compound  space group  method  result  lab value
praseodymium copper oxide (Pr2Cu2O5)  Pbam, No. 55  DFT (r2SCAN)  E_f -2.32 eV per atom  -
potassium manganese vanadium oxide (K2MnV4O12)  P21/c, No. 14  r²SCAN+U  second-order elastic constant C46 -6.1 GPa  -
V6PdGa intermetallic  Pm-3, No. 200  DFT (r2SCAN)  mean Bader effective charge QB of V 0.51 e; mean Bader effective charge QB of Pd -1.84 e; mean Bader effective charge QB of Ga -1.19 e  -
Ba2Zn4In3Ga intermetallic  P-4m2, No. 115  DFT (r2SCAN)  imaginary dielectric function ε2 (interband only) at 3 eV 14; imaginary dielectric function ε2 (interband only) at 5 eV 4.8  -
Sr3Ag8 intermetallic  Immm, No. 71  DFT (r2SCAN)  real part of the dielectric function at 633 nm -9.9; ε2 at 633 nm 9.3  -
GdCl3·6H2O  P2/c, No. 13  r²SCAN+rVV10  E_f -1.41 eV per atom  formation enthalpy -684.24 kcal/mol for GdCl3(H2O)6 (298 K)
rubidium thorium sulfide (Rb2ThS3)  C2/m, No. 12  r²SCAN+rVV10  E_f -1.95 eV per atom  -
titanium chloride (TiCl3)  P-1, No. 2  r²SCAN+U+rVV10  G 10.9 GPa; E 27.3 GPa; Poisson's ratio ν 0.25; mass density 2.66 g/cm3; bulk modulus (K) 16.9 GPa; universal anisotropic index 1.8  TiCl3 (hexagonal): density 2.64 g/cm³ (298 K)